Calculated properties

Formula  Symmetry  Functional  net magnetization [μB per atom]
Co4AgPd  P4/mmm  DFT (PBEsol)  1.15